Computed values

## (110)-oriented tetragonal Sc3In2N5 surface (space group I4/mmm), 6.9 Å film
DFT (r2SCAN) results
electron affinity: 3.26 eV

## (0001)-oriented α-quartz GeO2 surface (space group P3_221), 7.6 Å film
DFT-PBE results
electron affinity: 5.38 eV

## (001)-oriented cubic SiS2 surface (space group Pa-3), 8.5 Å film
revPBE results
remark: doubtful: the cells may differ in a second way, such as a distortion that only some of them made, so their differences needn't come from the stated change
electron affinity: 3.47 eV

## monoclinic YNbSe4 (space group P2/m), W dopant on a Nb site, 1 in 4
rev-vdW-DF2 results
density of states N(E) averaged over approximately E_F ± 0.4 eV: 0.316 states/eV per atom

## rhombohedral GaAlSb2 (space group R3m), neutral Ga on the Al site, 28-atom cell, from the pure elements
PBE+D3(BJ) results
remark: doubtful: it includes the strain energy of another functional's geometry
ΔE_f: -0.04 eV

## (111)-oriented L12 Ni3Pt surface (space group Pm-3m), 8.4 Å film
PET-OMat-S (machine-learned potential) results
E_surf: 1.83 J/m2

## Sc2AlInN4 (space group Cm), (010) surface, 7.8 Å film
DFT-PBEsol results
E_surf: 2.43 J/m2

## (100)-oriented monoclinic CoGe surface, 5.7 Å film
DFT (r2SCAN) results
density of states N(E) averaged over approximately E_F ± 0.2 eV: 0.730 states/eV per atom

## NbMoN2 (space group P-6m2)
PET-OMAD-S (machine-learned potential) results
volume per atom: 10.3 Å^3/atom

## orthorhombic GeSi3 (space group Imm2)
revPBE results
calculated E_gap: 0.50 eV

## (11-20)-oriented hexagonal La2O3 surface, 3.9 Å film
DFT (r2SCAN) results
ionisation energy: 4.22 eV

## monoclinic TaMnSi4 (space group C2/m)
DFT-PBEsol results
remark: doubtful: it includes the strain energy of another functional's geometry
ΔE_f: -0.38 eV per atom